Computed values

Calculations on AlN doped to 10^16.5 cm⁻³ with magnesium, grown at 1150 °C in 10^−1 bar of hydrogen with the anion chemical potential a fraction 1 of the way from the anion-poor to the anion-rich limit, and subsequently annealed at 800 °C with r2SCAN (remark: hydrogen from H2 or its compound with the anion, whichever gives it the lower chemical potential; an upper limit) yield a log10 of the compensating charge per cm³ of 12.

With r²SCAN, we obtain for trigonal F5N2SmTh2 in P3m1 (remark: 4f moments left out) a net moment of 0.00 μB per atom.

With r²SCAN, we obtain for triclinic NpO6W in P-1 a largest atomic moment of 0.88 μB, a magnetisation of 0.00 T and a lead of parallel spins over the best other order of -1 meV per magnetic atom.

Calculations on orthorhombic Ni4PSi in Pmn2_1 with r²SCAN yield a density of 7.38 g/cm³, an energy above competing phases of 36 meV/atom, a cohesive energy of 4.94 eV/atom and a states at Fermi level of 0.56 per eV per atom.

Calculations on rhombohedral AuPt in R-3m with r2SCAN+rVV10 yield a volume of 16.1 Å³ per atom.

With PBEsol, we obtain for Cu: the Cu(100) surface with 1 O and 1 H added, structure 8060dd an energy from the start of -0.34 eV.

With r2SCAN, we obtain for 4H-SiC with aluminum doping of 10^17.7 cm⁻³ for a growth temperature of 1800 °C and an anion share of 0 a log10 of the holes per cm³ of 17.24, a log10 of the compensating charge per cm³ of 13.45, a log10 of the solubility per cm³ of 20.08 and a supersaturation of -1.53 eV.

With r²SCAN, we obtain for hexagonal LaPt3Zn2 in P6/mmm a calculated band gap of 0.00 eV.